Compound	Space group	Case	Theory	Remark	ΔE$_{sub}$ [eV]
alpha-Zn$_{3}$V$_{2}$O$_{8}$	-	Re incorporated on the vanadium sublattice, 1 in 4	BEEF-vdW	doubtful: it includes the strain energy of another functional's geometry	4.93
Ba2Au3CuAs4	C222	Li substituting for Au (5-fold site), 1 in 9	DFT-r2SCAN	-	-0.60
SrRhPdP$_{2}$	I$\bar{4}$m2, No. 119	In incorporated on the Pd sublattice, 1 in 5	MACE-MPA-0 (machine-learned potential)	-	1.64
RbSn2Br5	Fmmm	Na substituting for Rb, 1 in 4	SOGGA11	doubtful: it includes the strain energy of another functional's geometry	0.80
orthorhombic LaGaO$_{3}$	Pnma, No. 62	Y incorporated on the La sublattice, 1 in 8	DFT-r2SCAN	-	0.16
SrLu2O4	I41/amd	Cl substituting for O, 1 in 16	DFT-HSE06	doubtful: it includes the strain energy of another functional's geometry	4.29
Ga3AlSb4	P-4m2	In substituting for Ga (site 1 of 2), 1 in 12	PET-OMAD-S (machine-learned potential)	-	0.19
Li2AlBS4	I-4	Ge substituting for B, 1 in 8	SevenNet-l3i5 (machine-learned potential)	-	0.31
MgLa$_{2}$GeO$_{6}$	R$\bar{3}$, No. 148	Cu incorporated on the Mg sublattice, 1 in 4	DFT-r2SCAN	doubtful: the run may have ended in a false, metastable or unconverged electronic or spin state	5.43
Pd$_{2}$SnP	Pnma, No. 62	S incorporated on the P sublattice, 1 in 8	DFT-PBEsol	-	0.44
TiCoSi	P31m	Y substituting for Ti, 1 in 9	DFT-r2SCAN	-	1.43
TiPd$_{7}$	C2/m, No. 12	Au incorporated on the Pd sublattice (next to 12 Pd), 1 in 28	DFT-HSE06	-	-0.15
Hf$_{2}$Cr$_{3}$Mn	R$\bar{3}$m, No. 166	Zr incorporated on the Hf sublattice, 1 in 8	LAK	doubtful: it includes the strain energy of another functional's geometry	0.28
wurtzite-kesterite Ag$_{2}$ZnSiS$_{4}$	-	Se incorporated on the S sublattice (site 2 of 4), 1 in 16	WC	doubtful: it includes the strain energy of another functional's geometry	0.35
Ba8RhAu4	R-3m	Pt substituting for Au (site 1 of 2), 1 in 8	DFT-PBEsol	-	0.14
Sb$_{6}$Se$_{2}$Te$_{7}$	P1, No. 1	Bi incorporated on the Sb sublattice (site 6 of 6), 1 in 12	rVV10	-	-0.26
BaUO$_{4}$	Pbcm, No. 57	Sr incorporated on the Ba sublattice, 1 in 4	SCAN+rVV10	-	0.12
Sc$_{8}$Ru$_{2}$Al	Cm, No. 8	W incorporated on the Sc sublattice (5-fold site), 1 in 24	DFT-r2SCAN	-	1.94
ScPtGa	Pnma, No. 62	Zr incorporated on the Sc sublattice, 1 in 8	DFT-r2SCAN	-	0.42
CaFePN	P4/nmm, No. 129	Zr incorporated on the Ca sublattice, 1 in 8	r2SCAN+SOC	doubtful: it includes the strain energy of another functional's geometry	0.06
ordered Sn$_{0.125}$Ge$_{0.25}$Si$_{0.625}$	Amm2, No. 38	Pb incorporated on the Sn sublattice, 1 in 4	DFT (LDA)	doubtful: it includes the strain energy of another functional's geometry	0.71
Ti$_{2}$GaC MAX phase	-	vanadium incorporated on the Ti sublattice, 1 in 16	SevenNet-0 (machine-learned potential)	-	0.65
Hf2CoAl8	Cmmm	Pb substituting for Al (site 1 of 3), 1 in 24	r2SCAN+rVV10	-	1.95
Sc$_{2}$AuAg$_{3}$	P4mm, No. 99	In incorporated on the Au sublattice, 1 in 4	vdW-DF3-opt2	doubtful: it includes the strain energy of another functional's geometry	0.92